Crystal  Case  Theory  Remark  Theoretical band gap at Γ of the host cell before the molecule is added [eV]  Theoretical Γ–Γ gap of the periodic cell at the reactant-complex geometry [eV]
HfSiO₄ with an amorphous structure  reaction Hf-O + H2O → Hf-OH + H-O of one molecule with one Hf-O bond, single typical site: bond length 2.07 Å, Hf under attack with 6 O neighbors, departing O with 3 Hf neighbors and angles to the bond of 98° and 138°  PBE0-D3(BJ) on r2SCAN+rVV10 geometries  a learned potential made the glass  6.72  6.79